Within derived from HSE06, and from the study of doping limits (r2SCAN+rVV10, against HSE06's band edges), Zn3TeSe2 [Cc] is found to have an energy difference between the n-type and p-type doping limits of 2.58 eV.
Within derived from HSE06, and from the study of doping limits (r2SCAN+rVV10, against HSE06's band edges), In4HfSe8 [R3m] is found to have an energy difference between the n-type and p-type doping limits of 0.78 eV.
Within derived from HSE06, and from the study of doping limits (r2SCAN+rVV10, against HSE06's band edges), Hg3In2Se6 [R3] is found to have an energy difference between the n-type and p-type doping limits of 0.44 eV.
CuMg2GaS4 [Pmn2_1] was studied in derived from HSE06, and from the study of doping limits (r2SCAN+rVV10, against HSE06's band edges), where its energy difference between the n-type and p-type doping limits equals 1.40 eV.
Within derived from HSE06, and from the study of doping limits (r2SCAN+rVV10, against HSE06's band edges), NaAlTe2 [I4/mcm] is found to have an energy difference between the n-type and p-type doping limits of 1.73 eV.
zinc blende GaAs was studied in derived from HSE06, and from the study of doping limits (r2SCAN+rVV10, against HSE06's band edges), where its energy difference between the n-type and p-type doping limits equals 2.61 eV.
Within derived from HSE06, and from the study of doping limits (r2SCAN, against HSE06's band edges), KMgSb [P4/nmm] is found to have an energy difference between the n-type and p-type doping limits of 2.60 eV.
chalcopyrite CuAlS2 was studied in derived from HSE06, and from the study of doping limits (r2SCAN, against HSE06's band edges), where its energy difference between the n-type and p-type doping limits equals 1.95 eV.
CsGaP [C2/m] was studied in derived from HSE06, and from the study of doping limits (r2SCAN, against HSE06's band edges), where its energy difference between the n-type and p-type doping limits equals 1.31 eV.
AgZnGaTe3 [Cm] was studied in derived from HSE06, and from the study of doping limits (r2SCAN+rVV10, against HSE06's band edges), where its energy difference between the n-type and p-type doping limits equals 0.73 eV.
CdAsP [Pna2_1] was studied in derived from HSE06, and from the study of doping limits (r2SCAN, against HSE06's band edges), where its energy difference between the n-type and p-type doping limits equals 2.13 eV.
Within derived from HSE06, and from the study of doping limits (r2SCAN, against HSE06's band edges), Sr2HfO4 [Pbam] is found to have an energy difference between the n-type and p-type doping limits of 3.98 eV.